DFT results

Crystal, Symmetry, Case, Theory, Remark, Result
cubic AlCuNiCo, F-43m, -, r²SCAN + spin-orbit coupling, -, MAE density 0.057 MJ/m³; magnetic anisotropy energy (MAE) 0.016 meV per magnetic atom
BiZrCl2, P-1, -, r²SCAN shifted to the HSE06 gap + spin-orbit coupling, -, coefficient of direct absorption for 589 nm light 39 per μm
Mg4TeSe3, R3m, -, r²SCAN + spin-orbit coupling, -, intrinsic thermopower at 900 K -609 μV/K
cubic AlIn3As4, P-43m, As self-interstitial, HSE, further charges may be stable, (3+/1+) defect level above the top of the valence band 0.28 eV; (3+/1+) defect level below the bottom of the conduction band 0.75 eV; (1+/0) defect level above the top of the valence band 0.54 eV; (1+/0) defect level below the bottom of the conduction band 0.49 eV
U2O2Cl5, Cmmm, -, r²SCAN+U shifted to the HSE06 gap, -, limiting efficiency of a 0.5-micrometre-thick solar cell based on the direct absorption spectrum 17.5 %
Mn3Ir, P4/mmm, -, r²SCAN + spin-orbit coupling, -, m_L(Ir) with spins along the c direction 0.039 μ_B; orbital magnetic moment of iridium with spins along the a axis 0.047 μ_B
monoclinic Ga3PtCa3, C2/m, -, r²SCAN, -, electric field gradient V_zz at Pt 14.2 ×10²¹ V/m²; η_Q(Pt) 0.59
Gd2(C3H2O6)3·6H2O, R32, -, r²SCAN + spin-orbit coupling, -, MAE density -0.012 MJ/m³; magnetic anisotropy energy (MAE) -0.021 meV per magnetic atom
orthorhombic Al5O3N3, Pmm2, -, r²SCAN, signs depend on the cell's orientation, ionic contribution to the electro-optic coefficient r51 0.54 pm/V; ionic contribution to the electro-optic coefficient r33 -0.15 pm/V
Mg2ZnO3, Cc, -, r²SCAN, -, rms vibrational amplitude of magnesium along a single axis at T = 0 K 0.050 Å; rms vibrational amplitude of zinc along a single axis at T = 0 K 0.042 Å; rms vibrational amplitude of oxygen along a single axis at T = 0 K 0.054 Å
tetragonal iron selenide, -, -, HSE, -, calculated electronic band gap 2.0 eV
amorphous Ni59Al22Nb12W7, -, -, r²SCAN, a learned potential made the glass; the density missed its lab check, elastic modulus (E) 132.966 GPa; mean coordination by solid-angle shells 12.337; mean bond length by solid-angle shells 2.642 Å
monoclinic Sn4Pt2Sr3, C2/m, -, r²SCAN, -, electric field gradient V_zz at Pt 14.3 ×10²¹ V/m²; η_Q(Pt) 0.31
tetragonal Ir2Ba2GeSi, P4mm, -, r²SCAN+rVV10, -, total magnetic moment per atom 0.0 Bohr magnetons per atom
monoclinic Ni5CoTi6, C2/m, -, r²SCAN + spin-orbit coupling, -, Co orbital magnetic moment (spin quantization axis along [0.12 0 1]) 0.048 μ_B
Ca2Mg(PO4)2·2H2O, P-1, "Ca on Mg's site, in the growth that favours it most", r²SCAN with HSE06 band edges, -, energy of defect formation with the Fermi level at the gap centre 0.75 eV
tetragonal Os2SrF11, I4/mcm, 189Os Mössbauer spectrum, r²SCAN, -, eQV_zz(Os) -12.62 mm/s; electric field gradient V_zz at Os -17.7 ×10²¹ V/m²; η_Q(Os) 0.96
orthorhombic Al4MgS7, Pmn21, -, r²SCAN, signs depend on the cell's orientation, ionic contribution to the electro-optic coefficient r23 0.98 pm/V; ionic contribution to the electro-optic coefficient r33 -0.55 pm/V; ionic contribution to the electro-optic coefficient r13 0.65 pm/V; ionic contribution to the electro-optic coefficient r51 0.77 pm/V; ionic contribution to the electro-optic coefficient r42 0.11 pm/V
Y6RuTe2, P-62m, -, r²SCAN+rVV10, -, universal anisotropic index 1.7
tetragonal Al4CuFe3, P4/mmm, -, r²SCAN + spin-orbit coupling, -, MAE density 0.11 MJ/m³; magnetic anisotropy energy (MAE) 0.023 meV per magnetic atom
monoclinic Sn2Zr3Se8, C2/m, "Sn on the Zr site, 2a site at (0, 0, 0)", HSE, further charges may be stable, (0/2-) defect level above the top of the valence band 0.66 eV; (0/2-) defect level below the bottom of the conduction band 0.24 eV
monoclinic Sc2BaSi3O10, P21/m, "Mg dopant on a Sc site, growth conditions giving the lowest defect formation energy", r²SCAN with HSE06 band edges, -, energy of defect formation with the Fermi level at the gap centre -0.29 eV
tetragonal Fe2EuSi2, I4/mmm, -, r²SCAN+U, -, Weiss constant θ 49 K
monoclinic Pt2RuCoLa8, P2/m, -, r²SCAN, -, electric field gradient V_zz at Pt -33.3 ×10²¹ V/m²; η_Q(Pt) 0.50